1. VMn2 (Fd-3m): DFT (r2SCAN) formation energy from the elements 0.17 eV atom⁻¹
2. Sc3CoAu2 (P4/mmm): DFT (PBEsol) formation energy from the elements -0.66 eV atom⁻¹
3. Ca4N2HBr (R-3m): hybrid DFT (HSE06) (remark: doubtful: it includes the strain energy of another functional's geometry) formation energy from the elements -1.15 eV atom⁻¹
4. Zr2PtIr3Si4 (P-4m2): DFT (r2SCAN) formation energy from the elements -0.99 eV atom⁻¹
5. MnCoSi (Cm): SevenNet-l3i5 (machine-learned potential) (remark: not the ground state) formation energy from the elements -0.46 eV atom⁻¹
6. ScAsS2 (C2/c): DFT (LDA) (remark: doubtful: it includes the strain energy of another functional's geometry) formation energy from the elements -1.14 eV atom⁻¹
7. BaSrMgS2I2 (Cmcm): DFT (PBEsol) formation energy from the elements -1.87 eV atom⁻¹
8. RbGaTe2 (Ama2): hybrid DFT (HSE06) formation energy from the elements -0.78 eV atom⁻¹
9. C10H5ClS3 (P-1): rVV10 formation energy from the elements 0.00 eV atom⁻¹
10. Cr3N2 (R-3c): DFT (PBEsol) formation energy from the elements -0.58 eV atom⁻¹
11. Co3Al (P4/mmm): DFT (LDA) formation energy from the elements -0.22 eV atom⁻¹
12. ordered Ca2PCl0.5I0.5 (R-3m): BLYP formation energy from the elements -1.81 eV atom⁻¹
13. TiTaNiGa5 (P4/mmm): TM (remark: doubtful: it includes the strain energy of another functional's geometry) formation energy from the elements -0.28 eV atom⁻¹
14. Co2PtCu2Al3 (Pmm2): MACE-MPA-0 (machine-learned potential) formation energy from the elements -0.40 eV atom⁻¹
15. TaRu (Cmcm): DFT (LDA) (remark: doubtful: it includes the strain energy of another functional's geometry) formation energy from the elements -0.19 eV atom⁻¹
16. Sc2Sn3 (Immm): DFT (PBEsol) formation energy from the elements -0.51 eV atom⁻¹